DFT results

According to r2SCAN on r2SCAN+rVV10 geometries, a Cl atom (in Cl3OW; bonded to W) of reacted WOCl4 (split into Cl3OW (on Ru) and Cl (on Ru)) on bare Ru(0001) surface (coverage 0.99 per nm²) (remark: other products may be lower) has a Bader charge of Cl (ground state) of -0.54 e, a Bader charge of Cl (with the core hole, counting its charge) of 0.03 e and an adsorbate's gain of Bader electrons with the core hole (which overstates the charge transfer) of 0.81.
According to r2SCAN on r2SCAN+rVV10 geometries, a Cl atom (bonded to Al of the surface) of reacted BCl3 (split into BCl2 (on Al and O) and Cl (on Al)) on bare α-Al$_2$O$_3$ (0001) substrate (coverage 0.73 per nm²) (remark: other products may be lower) has a Bader charge of Cl (ground state) of -0.83 e, a Bader charge of Cl (with the core hole, counting its charge) of 0.03 e and an adsorbate's gain of Bader electrons with the core hole (which overstates the charge transfer) of 0.13.
According to r2SCAN on r2SCAN+rVV10 geometries, a Cl atom (in Cl2Zr; bonded to Zr; one of 2 alike) of the adsorbed product of the step O-H* + O-ZrCl3* → (O)2ZrCl2* + HCl (earlier: ZrCl4 binds at O-H and loses Cl as HCl) on amorphous SiO$_2$ surface at a coverage of 4.1 OH per nm² (coverage 0.69 per nm²) (remark: one small patch, and a learned potential made the glass; the surface is metastable, as it has a lower form; the product may have lower forms) has a Bader charge of Cl (ground state) of -0.62 e, a Bader charge of Cl (with the core hole, counting its charge) of 0.11 e, an adsorbate's gain of Bader electrons with the core hole (which overstates the charge transfer) of 0.20 and a range of the initial-state Cl 2p3/2 shifts over the like atoms (highest less lowest) of 0.13 eV.
At the r2SCAN on r2SCAN+rVV10 geometries level, a Cl atom (bonded to Si) of intact adsorbed SiCl4 on bare Mo(110) surface (coverage 0.89 per nm²) (remark: at best metastable, as a reacted form is lower) shows a Bader charge of Cl (ground state) of -0.72 e.